First-principles data

## Mn₄RhCo₃ (I4/mmm), (100) facet, 4.0 Å thick film
BEEF-vdW results
electronic DOS in a window of about ±0.2 eV centered on the Fermi energy: 1.029 states/eV per atom
degree of spin polarisation around E_F: -56.42 %
maximum local spin moment: 3.906 Bohr magnetons

## perovskite potassium tantalum oxide
HISS results
calculated largest gap near E_F: 4.315 eV
calculated gap between the highest occupied and lowest unoccupied levels: 4.315 eV
experiment: band gap = 3.62 eV (cubic perovskite, 286 K, second of two analyses of same data, Faraday effect)

## alpha-tantalum metal, Hf_Ta, on 1 of 32 sublattice sites
hybrid DFT (HSE06) results
electronic DOS in a window of about ±0.4 eV centered on the Fermi energy: 1.091 states/eV per atom

## Co₅NiAl₆ (P2/m)
SG4 results
cell volume per atom: 11.4 Å3/atom

## CaMgY₂O₈ (Cm)
LAK results
remark: doubtful: it includes the strain energy of another functional's geometry
energy of mixing ΔE_mix (reference states: CaYO₄ and MgYO₄, both in space group Cm): -5.481 meV atom⁻¹

## TiV6Mo5 (Cmmm), (010) surface, 19.4 Å film
DFT (r2SCAN) results
average nearest-neighbor distance: 2.596 angstrom
slab thickness d between the centres of the outermost atoms: 17.30 angstrom
shortest interatomic contact: 2.529 angstrom

## Y₂HfN₃ (P-3m1), Cᵢ×, pure-element reservoirs, 24-atom supercell
DFT (PBEsol) results
ΔE_f: 4.23 eV

## GaTaO₄ (gallium orthotantalate) (I4₁md), (110) facet, 11.6 Å thick film
DFT (PBEsol) results
E_surf: 1.10 J/m^2

## Mg₂TaPd₉ (P4/mmm)
hybrid DFT (HSE06) results
electronic DOS in a window of about ±0.4 eV centered on the Fermi energy: 0.427 states/eV per atom

## BaIr₂B₂ (I4/mmm)
PET-MAD-S 1.6 (machine-learned potential) results
cell volume per atom: 17.8 Å3/atom

## Ga₆P₃AsSb₂ (P3m1), Vac_Ga× (site 1 of 6), supercell size: 36 atoms
mBEEF results
calculated gap between the highest occupied and lowest unoccupied levels: 0.000 eV

## PbS (P21/m), (010) surface, 4.0 Å film
DFT (r2SCAN) results
remark: doubtful
calculated direct gap E_g,dir: 2.153 eV
experiment: bulk PbS (rocksalt, Fm-3m): smallest direct gap = 0.41 eV (300 K)

## Cu₂InGaS₄ (I-42m), Ag_Cu, 25% Ag-doped
evGW@r2SCAN results
calculated largest gap near E_F: 0.909 eV
calculated gap between the highest occupied and lowest unoccupied levels: 0.909 eV

## InAl₃As₃Sb (Amm2), Al_As× (next to 3 Al and 1 In), supercell size: 32 atoms
hybrid DFT (HSE06) results
calculated largest gap near E_F: 0.445 eV
calculated gap between the highest occupied and lowest unoccupied levels: 0.165 eV

## CaAg2AlS4 (I-42m), neutral Al vacancy, 32-atom cell
DFT-LDA results
electronic DOS in a window of about ±0.4 eV centered on the Fermi energy: 0.363 states/eV per atom

## Mg₂Cd₃S₃Te₂ (Cm), As_S (site 2 of 3), on 1 of 9 sublattice sites
TM results
remark: doubtful: it includes the strain energy of another functional's geometry
ΔE_sub: 1.99 eV